DFT results

crystal, symmetry, case, lab value, theory, remark, highest phonon wavenumber at q = 0 (without LO–TO splitting) [cm^-1]
rock-salt ZrC, -, P = 2 GPa, "ZrC (Fm-3m) at ambient pressure: zone-centre TO phonon = 13 THz (zone-centre optical mode, TO and LO not distinguished)", MACE-MPA-0 (machine-learned potential), without LO-TO splitting, 366
Ga2AlNAs2, I-4m2, -, -, DFT (PBE), without LO-TO splitting, 442
potassium vanadium fluoride (KVF3), Pm-3m, using the KMgF3 cell parameters, -, DFT (PBEsol), without LO-TO splitting, 583
intermetallic LaPd2Ga2, I4/mmm, -, -, DFT (PBEsol), without LO-TO splitting, 210